Within r²SCAN+U, a randomly mixed alloy of Sr2V0.733Rh0.267O4 in I4/mmm, tetragonal is found to have an average sphere-integrated spin moment magnitude per V atom of 0.51 μ_B. Within r²SCAN+U, a randomly mixed alloy of VGaO3 in C2/c, monoclinic is found to have an average sphere-integrated spin moment magnitude per V atom of 1.49 μ_B. A randomly mixed alloy of GdAlxGa1−xO3 (x = 0.375) in Pnma, orthorhombic was studied in r2SCAN, where its average sphere-integrated spin moment magnitude per Gd atom equals 6.86 μ_B. Within r2SCAN, a randomly mixed alloy of LaRuPt in Fd-3m, cubic is found to have an average sphere-integrated spin moment magnitude per Ru atom of 0.24 μ_B. Within r2SCAN, a randomly mixed alloy of HfRh1−xCox (x = 0.5) in Pm-3m, cubic is found to have an average sphere-integrated spin moment magnitude per Rh atom of 0.21 μ_B and an average sphere-integrated spin moment magnitude per Co atom of 1.60 μ_B. A randomly mixed alloy of Mg(VxAl1−x)2O4 (x = 0.375) in I4_1/amd, tetragonal was studied in r²SCAN+U, where its average sphere-integrated spin moment magnitude per V atom equals 1.51 μ_B. Within r2SCAN, a randomly mixed alloy of CoAl1−xGax (x = 0.767) in Pm-3m, cubic is found to have an average sphere-integrated spin moment magnitude per Co atom of 0.68 μ_B. Within r²SCAN+rVV10, a randomly mixed alloy of HgxMn1−xSe (x = 0.5) in F-43m, cubic is found to have an average sphere-integrated spin moment magnitude per Mn atom of 4.24 μ_B. A randomly mixed alloy of Ti5Si2.25Ga0.75 in P6_3/mcm, hexagonal was studied in r2SCAN, where its average sphere-integrated spin moment magnitude per Ti atom equals 0.09 μ_B. A randomly mixed alloy of CaMoxMn1−xO3 (x = 0.25) in Pnma, orthorhombic was studied in r²SCAN+U, where its average sphere-integrated spin moment magnitude per Mn atom equals 2.93 μ_B. Within r²SCAN+rVV10, a randomly mixed alloy of PbxV1−xO (x = 0.875) in P4/nmm, tetragonal is found to have an average sphere-integrated spin moment magnitude per V atom of 1.77 μ_B. A randomly mixed alloy of NbxCr1−xSi2 (x = 0.222) in P6_222, hexagonal was studied in r2SCAN, where its average sphere-integrated spin moment magnitude per Cr atom equals 0.26 μ_B and its average sphere-integrated spin moment magnitude per Nb atom equals 0.08 μ_B. Within r2SCAN, a randomly mixed alloy of CoxZn1−xPt (x = 0.25) in P4/mmm, tetragonal is found to have an average sphere-integrated spin moment magnitude per Co atom of 2.20 μ_B and an average sphere-integrated spin moment magnitude per Pt atom of 0.09 μ_B. Within r²SCAN+U, a randomly mixed alloy of NixCa1−xNb2O6 (x = 0.333) in Pbcn, orthorhombic is found to have an average sphere-integrated spin moment magnitude per Ni atom of 1.72 μ_B. Within r2SCAN, a randomly mixed alloy of FexPb1−xPt3 (x = 0.75) in Pm-3m, cubic is found to have an average sphere-integrated spin moment magnitude per Fe atom of 3.64 μ_B and an average sphere-integrated spin moment magnitude per Pt atom of 0.11 μ_B. Within r2SCAN, a random alloy of Cr0.75Ta0.25B2 in P6/mmm is found to have an average sphere-integrated spin moment magnitude per Cr atom of 2.03 μ_B. A randomly mixed alloy of GdxY1−xAlO3 (x = 0.375) in Pnma, orthorhombic was studied in r2SCAN, where its average sphere-integrated spin moment magnitude per Gd atom equals 6.86 μ_B. Within r²SCAN+U, a randomly mixed alloy of CaxSr1−xV4O9 (x = 0.375) in P4/n, tetragonal is found to have an average sphere-integrated spin moment magnitude per V atom of 0.70 μ_B. A randomly mixed alloy of NixCu1−xNb2O6 (x = 0.083) in Pbcn, orthorhombic was studied in r²SCAN+U, where its average sphere-integrated spin moment magnitude per Cu atom equals 0.70 μ_B and its average sphere-integrated spin moment magnitude per Ni atom equals 1.69 μ_B. A randomly mixed alloy of VxTi1−xTe2 (x = 0.476) in P-3m1, trigonal was studied in r²SCAN+rVV10, where its average sphere-integrated spin moment magnitude per Ti atom equals 0.11 μ_B, its average sphere-integrated spin moment magnitude per V atom equals 1.71 μ_B and its average sphere-integrated spin moment magnitude per Te atom equals 0.07 μ_B. Within r²SCAN+U, a randomly mixed alloy of YVxMn1−xO3 (x = 0.25) in Pnma, orthorhombic is found to have an average sphere-integrated spin moment magnitude per Mn atom of 3.37 μ_B and an average sphere-integrated spin moment magnitude per V atom of 1.46 μ_B. A randomly mixed alloy of (TaxRu1−x)2O5 (x = 0.875) in C2/c, monoclinic was studied in r2SCAN, where its average sphere-integrated spin moment magnitude per Ru atom equals 1.33 μ_B. A randomly mixed alloy of FexY1−xPd3 (x = 0.75) in Pm-3m, cubic was studied in r2SCAN, where its average sphere-integrated spin moment magnitude per Fe atom equals 3.59 μ_B and its average sphere-integrated spin moment magnitude per Pd atom equals 0.26 μ_B. Within r2SCAN, a randomly mixed alloy of CrxTi1−xB2 (x = 0.25) in P6/mmm, hexagonal is found to have an average sphere-integrated spin moment magnitude per Cr atom of 1.82 μ_B. A randomly mixed alloy of Sr2V0.75Ti0.25O4 in I4/mmm, tetragonal was studied in r²SCAN+U, where its average sphere-integrated spin moment magnitude per V atom equals 0.77 μ_B. Within r²SCAN+U, a random alloy of GdV0.625Al0.375O3 in Pnma is found to have an average sphere-integrated spin moment magnitude per Gd atom of 6.85 μ_B and an average sphere-integrated spin moment magnitude per V atom of 1.49 μ_B. Within r²SCAN+rVV10, a randomly mixed alloy of MoxRu1−xS2 (x = 0.65) in R3m, rhombohedral is found to have an average sphere-integrated spin moment magnitude per Mo atom of 0.10 μ_B and an average sphere-integrated spin moment magnitude per Ru atom of 0.08 μ_B. A random alloy of Zn0.5Fe0.5V2O4 in I41/a was studied in r²SCAN+U, where its average sphere-integrated spin moment magnitude per Fe atom equals 3.33 μ_B and its average sphere-integrated spin moment magnitude per V atom equals 1.50 μ_B. A randomly mixed alloy of GaxMo1−xAs (x = 0.933) in F-43m, cubic was studied in r2SCAN, where its average sphere-integrated spin moment magnitude per Mo atom equals 1.22 μ_B. A random alloy of Mo0.25Ta0.75Se2 in P63/mmc was studied in r²SCAN+rVV10, where its average sphere-integrated spin moment magnitude per Mo atom equals 0.20 μ_B and its average sphere-integrated spin moment magnitude per Ta atom equals 0.12 μ_B. A randomly mixed alloy of GdGaxSc1−xO3 (x = 0.25) in Pnma, orthorhombic was studied in r2SCAN, where its average sphere-integrated spin moment magnitude per Gd atom equals 6.85 μ_B. A random alloy of VMo0.5P0.5O5 in P4/n was studied in r²SCAN+U+rVV10, where its average sphere-integrated spin moment magnitude per V atom equals 0.34 μ_B.